First-principles data

## Mo4S6TeSe, sheet
DFT-PBEsol results
mean nearest-neighbor separation: 2.424 Å
separation of the outermost nuclei along the surface normal: 3.507 Å
a-axis lattice constant: 6.389 Å
unit-cell edge length b: 11.04 Å
mean Se–neighbor distance (3 nearest neighbors): 2.515 Å
mean Te–neighbor distance (3 nearest neighbors): 2.702 Å

## MgCuAl₂ (001) in Cmcm, slab thickness = 7.0 Å
DFT-PBEsol results
mean nearest-neighbor separation: 2.480 Å
extent of the slab's atomic coordinates along the surface normal: 6.046 Å
shortest nearest-neighbor distance: 2.413 Å

## FeCoNi in I4mm, (100) surface, 6.1 Å film
DFT-PBEsol results
mean nearest-neighbor separation: 2.371 Å
extent of the slab's atomic coordinates along the surface normal: 4.752 Å
shortest nearest-neighbor distance: 2.319 Å

## CdZn4S4Te in R3m, (11-20) surface, 6.0 Å film
DFT-PBE results
mean nearest-neighbor separation: 2.354 Å
extent of the slab's atomic coordinates along the surface normal: 4.846 Å
shortest nearest-neighbor distance: 2.266 Å